Calculations on (100) cleavage through a layer of substitutional Nb on Ti sites in titanium(III) nitride (TiN) in No. 225 (Nb coverage 2.79 nm⁻², i.e. 1 per 4 surface primitive cells, neutral supercell, 2.12 Å interplanar spacing at the cut, both fracture faces terminated by Ti and N) with r2SCAN+rVV10 on r2SCAN geometries (remark: not checked against measurements) yield a change in relaxed work of separation per Nb atom (bulk-to-surface segregation energy, negative if embrittling) of -0.20 eV, a relative change in relaxed cleavage energy compared with the pristine crystal of -2.5 % and a relaxed work of separation W$_{sep}$ (both surfaces combined) of 3.49 J/m².